Calculated properties

At the OFR2 level, Mg3Zr2 [R-3m] shows a N(E) within ~0.2 eV of EF of 0.746 states/eV per atom.
At the DFT-PBEsol level, Hf2ZrVN4 [P3m1] (on the lattice of Hf2ZrTaN4) shows an electrical resistivity at 300 K of 80 μΩ cm.
According to DFT-PBEsol, NiV2Si2 [P4/mbm] has a C33 of 254.1 GPa, a C44 of 154.5 GPa, an isotropic Poisson ratio (VRH) of 0.258, a polycrystalline longitudinal elastic wave velocity vl of 7.762 km/s, a vt (polycrystal) of 4.432 km/s and a Debye temperature derived from elastic moduli of 634.9 K.
At the PET-OMAD-S (machine-learned potential) level, Pb4SiGe3 [P3m1] shows a G_VRH of 16.69 GPa, a VRH Young's modulus of 44.13 GPa, a C11 of 65.55 GPa, a C12 of 32.58 GPa, a C13 of 24.72 GPa and a C33 of 76.82 GPa.
At the DFT (LDA) level, W3SSe5 [P3m1] shows a cell volume per atom of 19 Å3/atom.
According to DFT-HSE06, Si3GeC6 [Cm] (+0.75% biaxial strain in the (100) plane) has a maximum first-shell C–neighbour separation r_max of 1.931 Å and a relative change in the (100) interplanar spacing of -0.306 %.
According to r2SCAN+D3(BJ), IF3 [Cmc2_1] (P = 4 GPa) (remark: doubtful: it relaxed to a cell whose proportions differ from the given one's by over 8%) has a lowest zone-centre optic mode frequency (negative when imaginary) of 51.15 cm^-1.
According to vdW-DF-cx, cubic perovskite BaNbO3 [Pm-3m] has a N(E) within ~0.2 eV of EF of 0.247 states/eV per atom.